First-principles data

With r2SCAN meta-GGA, we obtain for a calcium atom occupying a gallium lattice site (Ca_Ga) (4-fold site) in β-gallia in C2/m, #12 (1 out of 12) a lattice constant a of 12.37 Å, a lattice constant b of 3.080 Å, a lattice constant c of 5.935 Å, a mean distance from the doped site to its 4 nearest neighbours of 2.137 Å and a change in volume per atom of 4.213 %.
Calculations on a (1 0 0)-oriented U2Ir2Sn surface in P4/mbm, #127 (t_film = 7.6 Å) with DFT (PBEsol) yield a density of states within about 0.2 eV of the Fermi level of 2.222 states/eV per atom, a spin polarisation near the Fermi level of 64.51 % and a largest spin moment on one atom of 1.801 μB.
Calculations on Ca substituting for Ti in LiNbO3-type ZnTiO3 in R3c (1 in 8) with vdW-DF2 yield a theoretical widest gap near the Fermi level of 2.697 eV and a theoretical gap between filled and empty levels of 0.000 eV. Experiment gives undoped ZnTiO3 (R-3) a band gap of 3.1 eV.
Calculations on TiTaNi2Si2 in Amm2 with HSE06 hybrid DFT yield a theoretical band gap of 0.00 eV.
Calculations on a neutral nickel vacancy (V_Ni) (next to 2 Al and 10 Ni) in Ni8Al in I4/mmm, #139 (supercell of 27 atoms, under nickel-rich conditions) with SevenNet-0 (machine-learned potential) yield a formation energy of 1.22 eV.
With DFT (PBEsol), we obtain for the (100) surface of SrAg4 in I4/mmm (4.3 Å film) a surface energy of 0.79 J/m2.
Calculations on a (0 0 1)-oriented NbPt8 surface in I4/mmm, #139 (t_film = 3.9 Å) with HSE06 hybrid DFT (remark: doubtful: it includes the strain energy of another functional's geometry) yield a surface energy of 2.20 J/m2.
With TPSSh, we obtain for a neutral H interstitial in LuPb2SbO6 in C2/m (30-atom cell) (remark: doubtful: the cell's symmetry or starting geometry may have kept it from a lower structure) a theoretical widest gap near the Fermi level of 1.195 eV, a theoretical gap between filled and empty levels of 1.126 eV, a net spin moment of the cell of 1 μB and a largest spin moment on one atom of 0.278 μB.
With DFT (PBEsol), we obtain for a (1 1 0)-oriented TiCo2Sn surface in P4/mmm, #123 (t_film = 8.7 Å) (remark: doubtful) a net magnetic moment of 0.05 μB/atom.
With r2SCAN+SOC, we obtain for Ca2PtNiN in P4/mmm, #123 a density of states within about 0.4 eV of the Fermi level of 0.372 states/eV per atom.
With HSE06 hybrid DFT, we obtain for SrIr2Ge2 in I4/mmm, #139 a density of states within about 0.2 eV of the Fermi level of 0.203 states/eV per atom.
With DFT (PBEsol), we obtain for a (0001) film of vanadium metal (V) (~11 Å thick, outermost V replaced by Ti) a work function of 3.15 eV.
Calculations on a copper atom occupying a niobium lattice site (Cu_Nb) in fergusonite yttrium orthoniobate in C2/c, #15 (1 out of 4) with vdW-DF-cx (remark: doubtful: it includes the strain energy of another functional's geometry) yield a substitution energy of 12.01 eV.
With DFT (PBEsol), we obtain for La8Al2Ge in C2/m, #12 a density of states within about 0.4 eV of the Fermi level of 1.097 states/eV per atom.
With rev-vdW-DF2, we obtain for a (11-20)-oriented MAX-phase niobium gallium carbide surface (t_film = 7.8 Å) a density of states within about 0.2 eV of the Fermi level of 0.652 states/eV per atom.
With HISS, we obtain for a (1 0 1)-oriented Fe8Si surface in I4/mmm, #139 (t_film = 12.5 Å) a density of states within about 0.2 eV of the Fermi level of 0.279 states/eV per atom, a spin polarisation near the Fermi level of -24.48 % and a largest spin moment on one atom of 3.189 μB.
Calculations on Nb6AlGa in Pm-3, #200 with DFT (PBEsol) yield a volume of 16.9 Å³/atom.
Calculations on SrMgCu2 in P63/mmc, #194 with r2SCAN meta-GGA yield a density of states within about 0.4 eV of the Fermi level of 0.443 states/eV per atom.
With MS-PBEl, we obtain for a neutral ytterbium vacancy (V_Yb) in YbMgGe in Pnma, #62 (24-atom supercell, referenced to the pure elements) (remark: doubtful: it includes the strain energy of another functional's geometry) a formation energy of 2.83 eV.
Calculations on Y2Pt6P in R-3m, #166 with HSE06 hybrid DFT (remark: doubtful: it includes the strain energy of another functional's geometry) yield a formation energy of -1.20 eV/atom.
Calculations on a (11-20)-oriented CsAcS2 surface in R3m, #160 (t_film = 8.8 Å) with HISS+SOC yield an ionization energy of 4.90 eV.
Calculations on Mo4SSe4Te3 in Cm, #8 with rVV10 yield a theoretical widest gap near the Fermi level of 0.455 eV and a theoretical gap between filled and empty levels of 0.455 eV.
With HSEsol, we obtain for a (0 1 0)-oriented Sr2Pd2Zn3 surface in C2/m, #12 (t_film = 10.3 Å) a density of states within about 0.2 eV of the Fermi level of 0.374 states/eV per atom.
Calculations on a (0 1 0)-oriented BaI4 surface in P-1, #2 (t_film = 15.7 Å) with HLE17 yield an electron affinity of 5.55 eV.
Calculations on a (0001)-oriented CrRu3 surface in P63/mmc, #194 (t_film = 4.2 Å) with LDA+SOC (remark: doubtful: it includes the strain energy of another functional's geometry) yield a surface energy of 2.85 J/m2.
Calculations on Rh substituting for Pb (6-fold site) in Pb3O4 in P42/mbc (1 in 12) with HSE06+SOC (remark: doubtful) yield a theoretical widest gap near the Fermi level of 1.456 eV, a theoretical gap between filled and empty levels of 1.456 eV, a net spin moment of the cell of 0.249 μB, a largest spin moment on one atom of 0.144 μB and a largest orbital moment on one atom, in size of 0.133 μB. Measurements on undoped Pb3O4 (red lead, P42/mbc) find a band gap of 2.25 eV.
With PET-MAD-S 1.6 (machine-learned potential), we obtain for a mercury atom occupying a silver lattice site (Hg_Ag) in Mg3La4Ag in P4/mmm, #123 (1 out of 4) a substitution energy of -0.68 eV.
With AM05, we obtain for a neutral Li-on-Zn antisite (3-fold site) in LiZnBO3 in P-1 (48-atom cell, from the pure elements) (remark: doubtful: it includes the strain energy of another functional's geometry) a formation energy of 0.43 eV.
With PET-OMAD-S (machine-learned potential), we obtain for SrZn2GeSi in I4mm a lowest optical phonon at the zone centre (negative if imaginary) of -33.41 cm⁻¹.
With r2SCAN meta-GGA, we obtain for Hf4CuGaC2 in P-6m2 a density of states within about 0.4 eV of the Fermi level of 0.454 states/eV per atom.
With DFT (PBEsol), we obtain for Cu3BiTe4 in Fmm2 a volume of 27.9 Å³/atom.
Calculations on a neutral hafnium vacancy (V_Hf) in HfAg3 in P4/nmm, #129 (supercell of 32 atoms, under hafnium-rich conditions) with DFT (PBEsol) yield a formation energy of 3.11 eV.